BGaRb2S4 (space group Fddd)
functional: r2SCAN+rVV10 shifted to the HSE06 gap
static refractive index n(0): 1.96
electronic part of the relative permittivity (εel): 3.86
index of refraction at 589 nm: 2.02
zero-frequency electronic birefringence Δn(0): 0.161
birefringence Δn at 589 nm: 0.179
reciprocal dispersive power: 26

CsInSe2 (space group C2/c)
functional: r2SCAN+rVV10 shifted to the HSE06 gap
static refractive index n(0): 2.20
electronic part of the relative permittivity (εel): 4.84
index of refraction at 589 nm: 2.34
zero-frequency electronic birefringence Δn(0): 0.009
birefringence Δn at 589 nm: 0.032
lowest photon energy with direct absorption coefficient α_dir ≥ 1 μm⁻¹: 2.77 eV

Ba2Ge2Te5 (space group Pna21)
functional: r2SCAN+rVV10 shifted to the HSE06 gap
static refractive index n(0): 3.04
electronic part of the relative permittivity (εel): 9.25
index of refraction at 589 nm: 3.67
zero-frequency electronic birefringence Δn(0): 0.059
birefringence Δn at 589 nm: 0.423
lowest photon energy with direct absorption coefficient α_dir ≥ 1 μm⁻¹: 1.58 eV

K2ReI6 (space group P21/c)
functional: r2SCAN+rVV10 shifted to the HSE06 gap
static refractive index n(0): 2.23
electronic part of the relative permittivity (εel): 4.98
index of refraction at 589 nm: 2.52
zero-frequency electronic birefringence Δn(0): 0.013
birefringence Δn at 589 nm: 0.024
lowest photon energy with direct absorption coefficient α_dir ≥ 1 μm⁻¹: 2.41 eV

BiGeO5Sc (space group C2/c)
functional: r2SCAN shifted to the HSE06 gap
static refractive index n(0): 2.10
electronic part of the relative permittivity (εel): 4.43
index of refraction at 589 nm: 2.17
zero-frequency electronic birefringence Δn(0): 0.041
birefringence Δn at 589 nm: 0.043
reciprocal dispersive power: 24

STAS (Al3O14Si2Sr3Ta)
functional: r2SCAN shifted to the HSE06 gap
static refractive index n(0): 1.72
electronic part of the relative permittivity (εel): 2.96
index of refraction at 589 nm: 1.74
zero-frequency electronic birefringence Δn(0): 0.018
birefringence Δn at 589 nm: 0.019
reciprocal dispersive power: 56

CoF8Ni3 (space group C222)
functional: r2SCAN+U shifted to the HSE06 gap
static refractive index n(0): 1.52
electronic part of the relative permittivity (εel): 2.31
index of refraction at 589 nm: 1.53
zero-frequency electronic birefringence Δn(0): 0.033
birefringence Δn at 589 nm: 0.035
reciprocal dispersive power: 61

Ba6Br3P2Rh (space group C2/m)
functional: r2SCAN+rVV10 shifted to the HSE06 gap
static refractive index n(0): 2.58
electronic part of the relative permittivity (εel): 6.67
index of refraction at 589 nm: 3.49
zero-frequency electronic birefringence Δn(0): 0.104
birefringence Δn at 589 nm: 0.343
lowest photon energy with direct absorption coefficient α_dir ≥ 1 μm⁻¹: 2.05 eV

BeHg2Te3 (space group Cmc21)
functional: r2SCAN+rVV10 shifted to the HSE06 gap
static refractive index n(0): 3.10
electronic part of the relative permittivity (εel): 9.59
index of refraction at 589 nm: 3.65
zero-frequency electronic birefringence Δn(0): 0.075
birefringence Δn at 589 nm: 0.176
lowest photon energy with direct absorption coefficient α_dir ≥ 1 μm⁻¹: 1.33 eV

C12H22N4O2 (space group Fdd2)
functional: r2SCAN+rVV10 shifted to the HSE06 gap
static refractive index n(0): 1.69
electronic part of the relative permittivity (εel): 2.86
index of refraction at 589 nm: 1.74
zero-frequency electronic birefringence Δn(0): 0.226
birefringence Δn at 589 nm: 0.273
reciprocal dispersive power: 19

Ag2AsCuS4 (space group I-4)
functional: r2SCAN shifted to the HSE06 gap
static refractive index n(0): 2.92
electronic part of the relative permittivity (εel): 8.55
index of refraction at 589 nm: 3.76
zero-frequency electronic birefringence Δn(0): 0.049
birefringence Δn at 589 nm: 0.125
lowest photon energy with direct absorption coefficient α_dir ≥ 1 μm⁻¹: 1.35 eV

C18H32Cl2N12O4Zn (space group P-1)
functional: r2SCAN+rVV10 shifted to the HSE06 gap
static refractive index n(0): 1.66
electronic part of the relative permittivity (εel): 2.77
index of refraction at 589 nm: 1.69
zero-frequency electronic birefringence Δn(0): 0.040
birefringence Δn at 589 nm: 0.042
reciprocal dispersive power: 38

CaCoO7P2 (space group P-1)
functional: r2SCAN+U shifted to the HSE06 gap
static refractive index n(0): 1.69
electronic part of the relative permittivity (εel): 2.85
index of refraction at 589 nm: 1.70
zero-frequency electronic birefringence Δn(0): 0.021
birefringence Δn at 589 nm: 0.023
reciprocal dispersive power: 68

DyRb3Sc2Te6 (space group C2/m)
functional: r2SCAN+rVV10 shifted to the HSE06 gap
static refractive index n(0): 2.55
electronic part of the relative permittivity (εel): 6.50
index of refraction at 589 nm: 2.94
zero-frequency electronic birefringence Δn(0): 0.199
birefringence Δn at 589 nm: 0.426
lowest photon energy with direct absorption coefficient α_dir ≥ 1 μm⁻¹: 2.42 eV

ZnFeP2O7 (space group P-1)
functional: r2SCAN+U shifted to the HSE06 gap
static refractive index n(0): 1.72
electronic part of the relative permittivity (εel): 2.96
index of refraction at 589 nm: 1.74
zero-frequency electronic birefringence Δn(0): 0.037
birefringence Δn at 589 nm: 0.040
reciprocal dispersive power: 61

Ag2FeMn2O12P3 (space group C2)
functional: r2SCAN+U shifted to the HSE06 gap
static refractive index n(0): 1.91
electronic part of the relative permittivity (εel): 3.66
index of refraction at 589 nm: 2.03
zero-frequency electronic birefringence Δn(0): 0.056
birefringence Δn at 589 nm: 0.207
lowest photon energy with direct absorption coefficient α_dir ≥ 1 μm⁻¹: 1.94 eV